Calculated properties

crystal  system  functional  remark  result
gaseous CH3NCH2CH2N(CH3)2  -  ωB97M-V//ωB97X-D3(BJ)  not checked against measurements  adiabatic IE with rearrangement upon ionization 4.80 eV
TiO2:Al (rutile, 2 Al_Ti + 1 V_O in 16 f.u.)  epitaxial (110) film at 50% of the coherent strain on RuO2, lowest in energy of the configurations tested, space group Cm, referred to ideal rutile axes, a ≤ b  DFT (LDA)  the same calculation in r2SCAN+rVV10 missed its lab check; the rutile cell can't hold a distortion that may lower it; for one orientation of the dopants; the cell is polar, so this may be a frozen ferroelectric's response; r2SCAN+rVV10 missed a lab check of how strain shifts anatase's soft mode; undoped rutile TiO2 comes out much too soft  soft phonon frequency for polarization along a 87 1/cm; wavenumber of the soft transverse optical phonon polarised along b 87 1/cm; soft-mode frequency ωs in the c direction 87 1/cm; Δε_soft/ε_ion along a 0.26; soft-mode dielectric strength normalised to the sum over all polar phonons (E ∥ b) 0.26; fractional soft-mode contribution to ε_ion along c 0.10
gas-phase reaction cyclo[C(CCH2)CHCHCHCH] → cyclo[C(CCH)CHCHCHCH] + H  -  a collision-limit estimate on ωB97M(2)//PBE0-D3(BJ) with Lindemann falloff  not checked against measurements  log k upper limit (base 10, k in s⁻¹) at 300 °C and 100 Pa N2 -14.1
a-In–Ga–Zn–O with cation ratio In:Ga:Zn = 2:1:2  Zn atom (bonded to 4 O; 3.40 Å from the defect) at an O vacancy (charge 0; the missing O was bonded to 1 In and 2 Ga; nearest metals Ga at 1.2 Å, In at 1.9 Å, Ga at 2.1 Å, Ga at 3.3 Å and Zn at 3.4 Å)  DFT-r2SCAN  such values missed their lab check; a learned potential made the glass; it may ionize in a larger cell  C_Q (e²qQ/h) of ⁶⁷Zn -22.9 MHz; quadrupole asymmetry parameter η 0.50